At the PET-MAD-S 1.6 (machine-learned potential) level, In2NP (space group P-4m2) shows a formation energy of -0.13 eV/atom.